First-principles data

Calculations on Ca_Ga-Ca_Ga in wurtzite GaN (P6₃mc) (charge -1, spin 1/2, about Cs symmetry, nucleus: Ga with 4 N at 1.94 to 1.95 Å, 4.49 Å from the atom with the most spin, mean of 2 alike) with hybrid DFT (HSE06) (remark: the isotropic part lacks core polarization) yield a ⁶⁹Ga A-tensor eigenvalue of least magnitude of -2.74 MHz, a ⁶⁹Ga principal hyperfine coupling constant (second largest in magnitude) of -3.36 MHz and a gallium-69 hyperfine parameter along the principal axis of strongest coupling of -3.50 MHz.
With hybrid DFT (HSE06), we obtain for As_Ga-Ga_As in zinc-blende GaAs (charge +1, spin 1/2, about Cs symmetry, nucleus: Ga with 3 Ga at 2.39 to 2.49 Å and 1 As at 2.52 Å, part of the defect and with the most spin) (remark: probably depends on the cell's size; sensitive to the k-mesh; the isotropic part lacks core polarization) a ⁶⁹Ga A-tensor eigenvalue of least magnitude of 62.8 MHz, a ⁶⁹Ga principal hyperfine coupling constant (second largest in magnitude) of -174 MHz and a gallium-69 hyperfine parameter along the principal axis of strongest coupling of -176 MHz.